Simulation summary

Crystal & Space group & Method & Remark & Bulk over shear modulus & Longitudinal sound speed [km/s] & Transverse sound speed [km/s] & Mean sound speed [km/s] & Debye temperature [K] & Minimum lattice thermal conductivity [W/(m K)] \\
\hline
C$_{6}$H$_{12}$K$_{2}$MnN$_{8}$O$_{16}$ & P-1 & r2SCAN+U+rVV10 & - & 2.49 & 4.60 & 2.35 & 2.64 & 361 & 1.1 \\
Ba3AgNbS6 & R-3c & r2SCAN+rVV10 & - & 2.63 & 4.13 & 2.08 & 2.33 & 235 & 0.53 \\
Al$_{5}$Zn$_{12}$La$_{2}$ & R-3m & r2SCAN meta-GGA & metallic, and in good metals electrons carry most of the heat & 2.00 & 4.75 & 2.60 & 2.90 & 337 & 0.84 \\
ThMn12-type Fe$_{12}$Y & - & r2SCAN meta-GGA & metallic, and in good metals electrons carry most of the heat & 2.07 & 5.60 & 3.03 & 3.38 & 426 & 1.2 \\
barium platinate & No. 186 & r2SCAN meta-GGA & - & 2.56 & 3.66 & 1.85 & 2.08 & 247 & 0.65 \\
NiSO$_{3}$·6H$_{2}$O & R3 & r2SCAN+U+rVV10 & - & 3.67 & 5.10 & 2.28 & 2.57 & 374 & 1.3 \\
Sr$_{3}$SbAs & Pmmn & r2SCAN+rVV10 & - & 1.64 & 3.88 & 2.25 & 2.50 & 227 & 0.44 \\
BaPb2(CO3)2F2 & R-3m & r2SCAN+rVV10 & - & 2.17 & 3.82 & 2.04 & 2.28 & 284 & 0.77 \\
PtPd$_{6}$Mg & Fm-3m & r2SCAN meta-GGA & metallic, and in good metals electrons carry most of the heat & 3.38 & 4.59 & 2.11 & 2.38 & 287 & 0.81 \\
AuAg$_{2}$SiTe$_{4}$ & I-42m & r2SCAN+rVV10 & metallic, and in good metals electrons carry most of the heat & 4.80 & 3.23 & 1.30 & 1.48 & 142 & 0.34 \\
Cd2Si2As3P & C2 & r2SCAN meta-GGA & - & 1.97 & 5.01 & 2.76 & 3.07 & 321 & 0.72 \\
Ni$_{6}$CoSb & P4/mmm & r2SCAN meta-GGA & metallic, and in good metals electrons carry most of the heat & 2.26 & 5.72 & 3.02 & 3.38 & 443 & 1.3 \\
Co$_{6}$CaAs$_{4}$ & P-6m2 & r2SCAN meta-GGA & metallic, and in good metals electrons carry most of the heat & 1.62 & 5.57 & 3.24 & 3.60 & 452 & 1.2 \\
C2H7AgN6O & P21/c & r2SCAN+rVV10 & - & 2.44 & 4.01 & 2.07 & 2.31 & 333 & 1.1 \\
Sc4Ni3Pd & R-3m & r2SCAN meta-GGA & metallic, and in good metals electrons carry most of the heat & 2.56 & 5.49 & 2.78 & 3.11 & 367 & 0.96 \\
WUB$_{4}$ & Pbam & r2SCAN meta-GGA & metallic, and in good metals electrons carry most of the heat & 1.17 & 6.51 & 4.11 & 4.53 & 614 & 1.7 \\
Al$_{4}$Mn$_{2}$Si$_{5}$O$_{18}$ & Cccm & r2SCAN+U & - & 2.74 & 8.66 & 4.29 & 4.81 & 597 & 1.7 \\
FeMn$_{3}$Ta$_{2}$ & R-3m & r2SCAN meta-GGA & metallic, and in good metals electrons carry most of the heat & 1.56 & 5.23 & 3.08 & 3.41 & 425 & 1.1 \\
La4PtTe3 & Cmmm & r2SCAN+rVV10 & metallic, and in good metals electrons carry most of the heat & 2.17 & 3.62 & 1.93 & 2.16 & 201 & 0.41 \\
elpasolite-type K2NaGaF6 & Fm-3m & r2SCAN meta-GGA & - & 1.69 & 5.25 & 3.02 & 3.35 & 416 & 1.1 \\
Pr(SO4)Cl & P21/c & r2SCAN meta-GGA & - & 2.09 & 4.90 & 2.65 & 2.96 & 355 & 0.92 \\
SnSrSi$_{3}$O$_{9}$ & P-6c2 & r2SCAN meta-GGA & - & 2.17 & 7.08 & 3.78 & 4.23 & 530 & 1.4 \\
TiDyO$_{3}$Cl & C2/m & r2SCAN meta-GGA & - & 2.33 & 5.45 & 2.85 & 3.19 & 386 & 1.0 \\
MnV$_{3}$Sb$_{2}$P$_{6}$O$_{24}$ & P1 & r2SCAN+U & - & 2.01 & 5.08 & 2.78 & 3.10 & 390 & 1.1 \\